{"compound": "a-InGaO (In:Ga = 1:2)", "system": "O atom (neighbours Ga at 1.83 Å (which has 4 O), In at 2.04 Å (5 O), In at 2.12 Å (5 O); 2.56 Å from the defect) at interstitial H (charge -1; as H on metal; nearest metals Ga at 1.7 Å, In at 1.9 Å, Ga at 3.1 Å, Ga at 3.2 Å and In at 3.2 Å)", "method": "HSE06 on r2SCAN geometries", "remark": "such values missed their lab check; a learned potential made the glass; usually not the lowest form at this charge; includes a lasting rearrangement of the glass", "quadrupole coupling C_Q of ¹⁷O [MHz]": 5.69, "field-gradient asymmetry η": 0.33}